First-principles data

## orthorhombic Pr₂Cu₂O₅ in #55
r²SCAN+U results
remark: 4f levels left out
hull distance: 17 meV/atom
theoretical density: 7.37 g/cm³
total mag. moment w/o 4f contribution: 0.00 μB per formula unit

## rhombohedral NaLi₃FeH₆ in #166
r2SCAN results
magnitude of CQ(H): 0.052 MHz
highest-frequency H NQR line: 0.043 MHz

## Ca2Zn7F18 in P-1
r2SCAN results
elastic modulus c44: 28.6 GPa
elastic modulus c55: 21.4 GPa
elastic modulus c66: 32.4 GPa
elastic modulus c14: -4.4 GPa
elastic modulus c15: 0.3 GPa
elastic modulus c16: -5.6 GPa

## tetragonal Hf₄MoZn₃ in #123
r2SCAN results
EFG tensor eigenvalue Vzz for Mo: 11.1 ×10²¹ V/m²
ηQ(Mo): 0.00
magnitude of CQ(Mo): 5.89 MHz
highest-frequency Mo NQR line: 1.77 MHz

## rhombohedral BaAgAu₄In₂ in #166
r2SCAN results
average net Bader charge per Ba atom: 1.36 e
average net Bader charge per Ag atom: 0.18 e
average net Bader charge per Au atom: -0.71 e
average net Bader charge per In atom: 0.66 e

## orthorhombic NbPtB in #63
r2SCAN results
Fermi-level DOS projected onto Nb 4d orbitals (per eV per Nb atom): 0.64
Fermi-level DOS projected onto Pt 5d orbitals (per eV per Pt atom): 0.30
Fermi-level DOS projected onto B 2p orbitals (per eV per B atom): 0.077

## monoclinic K₅BaZrAs₄ in #9
r²SCAN+rVV10 results
NN Zr–As separation: 2.60 Å
NN K–As separation: 3.28 Å
NN Ba–As separation: 3.31 Å

## orthorhombic AgAu₂ in #71
r2SCAN results
shear elastic modulus: 26.9 GPa
Young's modulus: 75.8 GPa
lateral contraction ratio ν: 0.41
theoretical density: 15.9 g/cm³
bulk modulus −V(∂P/∂V): 136 GPa
elastic anisotropy (universal index): 1.0